RbSrCO3F in P-6m2, on the lattice of KSrCO3F; DFT-r2SCAN (remark: doubtful); harmonic average of the effective mass of holes over crystal directions 1.933 mₑ
Mg₂Sb₂O₇ in C2/m; DFT-PBEsol; harmonic average of the effective mass of holes over crystal directions 4.139 mₑ; shear modulus (VRH average) 36.91 GPa; polycrystalline Young's modulus (Hill) 97.36 GPa; VRH Poisson's ratio 0.319; polycrystalline longitudinal sound velocity 5.590 km/s